Formula; Space group; Theory; Remark; Magnetic moment [μB/atom]
LiCoF4; Pnc2, orthorhombic; r²SCAN+U; -; 0.00
Rb3Au2Br; I4/mmm; r²SCAN+rVV10; -; 0.00
Tb2MgCoO6; P21/c, monoclinic; r²SCAN+U; 4f moments left out; 0.00
Gd2AgAu2; Immm, orthorhombic; DFT (r2SCAN); -; 3.05
SnPO4; C2, monoclinic; r²SCAN+rVV10; -; 0.00
MnCrWO6; P42nm, tetragonal; r²SCAN+U; -; 0.00
Na2Li5F7; P-1, triclinic; r²SCAN+rVV10; -; 0.00
Mn4Al11; P-1, triclinic; DFT-PBE; -; 0.00